| compound | case | functional | average bond length for the stretching mode [Å] |
|---|---|---|---|
| OH-terminated α-cristobalite SiO2(101) with 4.9 single Si-OH groups per nm² | band of the O-H stretch of OH bonded to Hf (the 3rd highest in wavenumber of 3 such; one mode per cell) at the reacting site before the step Hf-O-H* + SiMe3(NMe2) → Hf-O-SiMe3* + HNMe2 (earlier: HfCl4 binds at O-H and loses Cl as HCl, then H2O replaces the grafted group's Cl with OH, releasing HCl (three times)), cell covering 1.6 square nanometres | rev-vdW-DF2 | 0.973 |